clean Si0.5Ge0.5(100) with the p(2×2) buckled-dimer reconstruction, recoil ejection of Ge from the surface, kick along the outward normal to the Ge atom, which has 2 Ge-Ge and 1 Ge-Si bonds to the surface and is outermost, 1.22 nm² cell at 0 K by r²SCAN → mean length of its Ge-Ge bonds to the surface (before the kick) 2.54 Å, length of its Ge-Si bond to the surface (before the kick) 2.46 Å